Simulation summary

crystal; space group; system; method; remark; result
a shorted capacitor of polar (Pca21) HfO2 (001) between Au(111) electrodes; -; 8 cation planes thick, fcc Au strained to fit the film, abrupt single-domain model, polarization counted from cubic fluorite, at the interface that the polarization points away from; r2SCAN+rVV10; "not checked against measurements; an electrode reconstructed; the film reconstructed here"; "N_contacts/A for O(film)–Au(electrode) 7.6 per nm²; min. contact length (film O to electrode Au) 2.12 angstrom; average length of interfacial contacts between O atoms of the film and Au atoms of the electrode 2.22 angstrom; N_contacts/A for Hf(film)–Au(electrode) 10.2 per nm²; min. contact length (film Hf to electrode Au) 3.46 angstrom; average length of interfacial contacts between Hf atoms of the film and Au atoms of the electrode 3.59 angstrom"
breaking of the silicon–oxygen bond of SiF3-OSi(OH)3, a cluster mimicking SiO2, by the F⁻ anion with the NH4⁺ cation in water; -; microsolvated by 3 additional H2O, c(preassociated etchant) = 1 mol/L, associative path; r2SCAN-D4/SMD//B3LYP-D4; "this method missed its lab check; in ωB97M-V/SMD it lies below a neighboring minimum, so is no barrier from that side"; "Gibbs free energy of TS3 (2 H transfers) relative to the separated reactants at 25 °C -14.3 kJ/mol; G_rel of the 4th TS (H transfer, 25 °C, zero at separated reactants) -12.3 kJ/mol"
gaseous AlMe(OSiMe3)⁻; -; anion of: methyl(trimethylsiloxo)aluminium; ωB97M-V//ωB97X-D3(BJ); -; spin degeneracy of the electronic ground state 1
amorphous In-Ga-Zn-O (In:Ga:Zn = 10:1:1); -; "O atom (bonded to 2 In and 1 Ga; 3.97 Å from the defect) at interstitial H (charge -1; as a hydroxyl; nearest metals In at 2.6 Å, In at 2.6 Å, In at 2.6 Å, In at 2.7 Å and In at 3.4 Å)"; DFT-r2SCAN; "such values missed their lab check; a learned potential made the glass; it may ionize in a larger cell; metals trap two of the electrons, and in HSE06 such forms are almost never as stable as charge +1"; "¹⁷O QCC (C_Q) 4.59 MHz; asymmetry parameter of the nuclear quadrupole interaction 0.48"
coherently strained Co on V(110); -; 3 atomic layers; r2SCAN+rVV10; the slab's magnetism may be an artefact; "workfunction 4.57 eV; nearest-neighbour distance between first-layer atoms and substrate V atoms 2.49 angstrom; QTAIM (Bader) charge per atom of the first layer -0.32 e; absolute value of the Hirshfeld-projected spin moment per atom, top layer 1.99 μ_B; d-band center of the top layer relative to the Fermi level -1.76 eV"
amorphous InGaZnO4 of low density (4.75 g/cm³); -; "In atom (neighbours O at 2.10, 2.11, 2.12, 2.14 and 2.15 Å; nearest metal In at 3.09 Å), defect-free, quenched sample 7"; HSE06 ΔSCF on r2SCAN geometries; "not checked against measurements; a learned potential made the glass"; In 3d chemical shift in binding energy, referenced to the average of all In sites in the defect-free film -0.35 eV
sellaite (MgF2); -; lithium interstitial defect, each chemical potential set to the energy per atom of the pure element; DFT-HSE06; "a lower state may be missing; not checked against measurements"; "midgap formation energy -1.91 eV; favoured charge state with the Fermi energy at the middle of the band gap 1 e; ΔE_f(q = +1) with the Fermi energy at the VBM -6.64 eV"
pristine Ru(0001); -; "reaction [CH3S]* + Hf(NMe2)4 → NMe2* + [CH3S]Hf(NMe2)3 (Hf(NMe2)4 = tetrakis(dimethylamido)hafnium) at a full inhibitor layer of methanethiol (bound by MeSH → CH3S* + ½ H2; 6.3 per nm²), less one molecule per cell,, 1.57 nm² periodic slab, gas held at 10 Pa"; transition-state theory on rev-vdW-DF2//r2SCAN+rVV10; "not checked against measurements; no saddle was found; the products lie above the transition state; with estimated vibrations"; "log10 of the site-normalized net reaction rate in s⁻¹ at 150 °C, with competing channels neglected -15.8; log10 of the site-normalized net reaction rate in s⁻¹ at 250 °C, with competing channels neglected -12.3; log10 of the site-normalized net reaction rate in s⁻¹ at 350 °C, with competing channels neglected -9.9"
cubic Sc2O3; Ia-3; nitrogen-on-oxygen substitution neighboring a hydrogen interstitial defect, charge 0, C1 symmetry, local vibrational mode: the highest of 2, mainly a stretch of N-H; HSE06 at r2SCAN's lattice; -; harmonic frequency ω 3361 1/cm
polar orthorhombic (Pca21) HfO2 with La on 6.25% of the cation sites and compensating vacancies on 1.56% of the O sites; -; stress-free, one quasi-random Hf30La2O63 cell, lowest unconstrained path found for polarization reversal in 32 formula units; DFT-PBEsol; not checked against measurements; energy barrier for polarization reversal 44.7 meV per formula unit
Cu diffusion along the Σ3 (111)[1-10] symmetric tilt grain boundary in fcc Al; -; -; DFT-r2SCAN; this method missed its lab check; "Q = E_f + E_m along [1-10] (E_f = 0 if no defect must form) 1.26 eV; Q = E_f + E_m along [11-2] (E_f = 0 if no defect must form) 1.26 eV; minimum activation energy over directions, referenced to bulk diffusion -0.12 eV; effective boundary activation energy with segregation, Q_gb + E_seg, minus the bulk activation energy (lowest-Q direction) -0.11 eV"
the reaction cyclo[CCCHCHCH]* → cyclo[CCCCHCH]* + H* on Al-terminated RuAl(100); -; -; harmonic transition-state theory on rev-vdW-DF2; this method missed its lab check on barriers; "log10 of the forward rate constant in s⁻¹ at 200 °C -8.5; log10 of the forward rate constant in s⁻¹ at 300 °C -4.7; log10 of the forward rate constant in s⁻¹ at 400 °C -1.9; log10 of the reverse rate coefficient in s⁻¹ per surface site at 300 °C, for unit coverages of the reacting species 5.8"
rearranged model of F-containing a-SiO2 with HF adsorbed at an areal density of 2.8 nm⁻²; -; removal of one surface atom as SiF4(g), 1.45 nm^2 surface supercell; RPBE//r2SCAN+rVV10; "not checked against measurements; a rebuilt layer, which a real surface needn't reach; an upper bound; one patch of a glass that a learned potential made"; lowest removal energy found among the sites, with any ligands supplied by the surface 0.72 eV
gas-phase dissociative ionization e⁻ + ZnMe2(NHMe2) → ZnMe2⁺ + HNMe2 + 2 e⁻; -; -; PBE0-D3(BJ)//ωB97X-D3(BJ); not checked against measurements; 0 K thermochemical threshold energy 9.18 eV
Σ11 (441)/(-2-25)[1-10] asymmetric tilt grain boundary in bcc Ta; -; -; RPBE; "not checked against measurements; may depend on the cell's size"; interfacial work of separation 3.59 J/m²
the aqueous cleavage of the Si-N bond of Si(NH2)3-N(SiH3)2 (a cluster model of silicon nitride) by HF with H3PO4; -; 3 further explicit waters, etchant at 1 mol/L, its parts already together, associative path; ωB97M-V/C-PCM//B3LYP-D4; this method missed its lab check; "G_rel of the 4th TS (H transfer, 25 °C, zero at separated reactants) -57.0 kJ/mol; Gibbs free energy change from the separated reactants to the fourth intermediate (an adduct) at 25 °C -58.7 kJ/mol; relative free energy ΔG of the Si–N bond-breaking transition state TS5 at 25 °C (separated reactants taken as zero) -45.7 kJ/mol; G(product complex) − G(separated reactants) at 25 °C -119.7 kJ/mol"
the reaction CH3CH* → CH2CH* + H* on Al/Co-terminated CoAl(110); -; -; r2SCAN+rVV10//rev-vdW-DF2; "not checked against measurements; the slab's lower magnetic state isn't used"; energy of reaction with all species adsorbed separately -0.50 eV
amorphous In2O3; -; "O atom (bonded to 4 In; 3.40 Å from the defect) at interstitial H (charge +1; as a hydroxyl; nearest metals In at 2.7 Å, In at 2.7 Å, In at 2.7 Å, In at 2.8 Å and In at 2.9 Å)"; HSE06 on r2SCAN geometries; "such values missed their lab check; a learned potential made the glass"; ¹⁷O QCC (C_Q) 2.11 MHz
amorphous In-Ga-Zn-O (In:Ga:Zn = 1:3:6); -; O atom (bonded to 4 Zn at 1.88 to 2.00 Å), pristine structure from quench run 4; LAK on r2SCAN geometries; "such values missed their lab check; a learned potential made the glass"; ¹⁷O QCC (C_Q) -2.11 MHz
α-Al2O3; R-3c; aluminum self-interstitial, charge +2, spin 1/2, about C3 symmetry, nucleus: O with 4 Al at 1.85 to 1.97 Å, 4.34 Å from the atom with the most spin, mean of 3 alike; DFT-HSE06; this charge is never the stable one; "isotropic hyperfine interaction with the oxygen-17 nucleus -6.90 MHz; uniaxial hyperfine constant b of the oxygen-17 nucleus (A∥ = a + 2b) -0.66 MHz; ¹⁷O nuclear quadrupole coupling e²Qq/h 2.20 MHz; nuclear quadrupole coupling asymmetry η 0.75; Voronoi spin population of the atom 0.005 electrons; N_s↑ − N_s↓ in the atom's PAW sphere 0.001 electrons"
amorphous Si3N4 with 4.3 NH2 and 4.3 NH per nm²; -; "reaction [C5H8O2]H* + RuO4 → [C5H8O2]ORuO2(OH)* at a full inhibitor layer of pivalic acid (bound by tBuCOOH + NH2* → C5H9O2* + NH3; 3.4 per nm²), 1.16 nm² cell"; r2SCAN+rVV10; "not checked against measurements; an unconfirmed saddle; its edge-sharing tetrahedra may be unusually reactive; one patch of a glass that a learned potential made; the slab has a lower form"; energy of the transition state with respect to the separated reactants 0.93 eV
gas-phase reaction Te(OtBu)2 → Te(OH)(OtBu) + Me2C=CH2; -; -; transition-state theory on r2SCAN-D4//PBE0-D3(BJ); not checked against measurements; "common logarithm of the unimolecular rate coefficient in the high-pressure limit (s⁻¹), 200 °C -6.6; common logarithm of the unimolecular rate coefficient in the high-pressure limit (s⁻¹), 300 °C -2.9; common logarithm of the unimolecular rate coefficient in the high-pressure limit (s⁻¹), 400 °C -0.4"
gas-phase dissociative ionization e⁻ + MgHEt → MgEt + H⁺ + 2 e⁻; -; -; B2GP-PLYP-D3(BJ)//ωB97X-D3(BJ); not checked against measurements; 0 K thermochemical threshold energy 16.39 eV
bare monoclinic HfO2(-111); -; "surface O atom (bonded to N of the adsorbate; 2.2 Å above the adsorbate-free surface's top heavy atom) beside reacted NF3 (split into NO (with O from the slab, with no bond to the surface) and 3 × F (on Hf)), coverage 0.76 per nm²"; PBEsol ΔSCF on r2SCAN+rVV10 geometries; "its lab check passed, but had no case like this; other products may be lower; less sure, as electrons probably drifted into a level that the hole pulls down"; "oxygen 1s ionisation energy referred to the adsorbate-free surface's vacuum level after calibration against a single measured line 541.34 eV; O 1s chemical shift referenced to the substrate's own O 1s line 5.68 eV"
M-phase (P21/c) Hf0.5Zr0.5O2 (-111) film with 6 layers of metal ions and vacuum on both sides; -; Hf and Zr in alternate planes, bare, doped with 2 N for O and 1 O vacancy per 44 Å² cell, dopants in the second cation layer; PBEsol on r2SCAN+rVV10 geometries; "the same calculation in r2SCAN+rVV10 missed its lab check; includes a move of the O vacancy to the surface"; energy change on dopant segregation from the middle of the slab (negative if energetically preferred) -0.436 eV per N
Si(100)-p(2×2) (clean, buckled dimers); -; "surface Si atom (bonded to 3 Si, and to S of the adsorbate; 0.4 Å below the adsorbate-free surface's top heavy atom) beside reacted SF6 (split into F3S (on Si) and 3 × F (on Si)), at a coverage of 0.85/nm²"; r2SCAN+rVV10; other products may be lower; "minimum bond distance r_min(Si–Si) 2.34 angstrom; largest bonded Si–Si distance 2.42 angstrom; Si–S bond length to the adsorbate 2.26 angstrom"
amorphous TiO2 surface bearing 4.1 OH groups per nm²; -; reaction O-H* + Ru(chd)(CO)3 → O-Ru(CO)3(chd·H)* (Ru(chd)(CO)3 = tricarbonyl(1,3-cyclohexadiene)ruthenium), simulation cell cross-section 1.46 nm²; r2SCAN+rVV10; one patch of a glass that a learned potential made; "H–C bond length of the newly formed bond in the product 1.09 angstrom; Ru–O bond length of the newly formed bond in the product 2.09 angstrom"
amorphous In-Ga-Zn oxide (In:Ga:Zn = 3:1:1); -; O atom (neighbours In at 2.10 Å (which has 6 O), In at 2.12 Å (5 O), In at 2.14 Å (6 O)), defect-free, quenched sample 3, 1 eV broadening, energy scale calibrated to ZnO's measured peak; r2SCAN with a full core hole; "such values missed their lab check; a learned potential made the glass"; "E_onset (O K-edge, σ = 0.25 Mb) 531.23 eV; O K-edge XAS centroid (528–548 eV) 538.21 eV; energy of the 1st of 3 peaks in the oxygen K-edge X-ray absorption spectrum 533.2 eV; absorption peak position E_peak at the O K edge (peak 2 of 3) 535.6 eV; O K-edge XAS peak energy E_peak (3rd of 3) 538.8 eV"
gas-phase reaction Sc(MeCp)3 + NH3 → Sc(MeCp)2(NH2) + MeCpH; -; -; transition-state theory on PBE0-D3(BJ); "not checked against measurements; the saddle lies below the separated products; the barrier from the reactants' complex may be much higher"; "common logarithm of the pseudo-unimolecular rate constant in s⁻¹ at 200 °C with the co-reactant at 100 Pa 0.8; common logarithm of the pseudo-unimolecular rate constant in s⁻¹ at 300 °C with the co-reactant at 100 Pa 1.1; common logarithm of the pseudo-unimolecular rate constant in s⁻¹ at 400 °C with the co-reactant at 100 Pa 1.4"
isolated Rb⁰–Pd⁰ atom pair; -; for the lowest-energy unrestricted determinant found; scalar-relativistic Hartree-Fock; unlike r2SCAN's; "N_α − N_β at R = 0.4 Å 3; N_α − N_β at R = 0.5 Å 3"
gas-phase oxidative-addition pathway from Mo(CO)5 + HCl to MoHCl(CO)5; -; -; ωB97X-D3(BJ); -; "Hirshfeld charge q_Mo in reactant 1 0.27 e; reacting Cl-H bond distance in reactant 2 1.28 angstrom; Mayer's bond order for the reacting chlorine-hydrogen bond in the second-listed reactant 0.99; Hirshfeld charge on Cl in the second reactant -0.13 e"
H-transfer step from adsorbed CF3CHO to the Ir(111) surface, CF3CHO* → CF3CO* + H*; -; -; harmonic transition-state theory on RPBE//rev-vdW-DF2; the saddle is mainly another motion than the bond's breaking; "log10 of the forward rate constant in s⁻¹ at 200 °C 12.0; log10 of the forward rate constant in s⁻¹ at 300 °C 12.1; log10 of the forward rate constant in s⁻¹ at 400 °C 12.1; log10 of the reverse rate coefficient in s⁻¹ per surface site at 300 °C, for unit coverages of the reacting species 4.6; log₁₀ of the surface reaction probability per collision from the gas phase at 300 °C -6.7"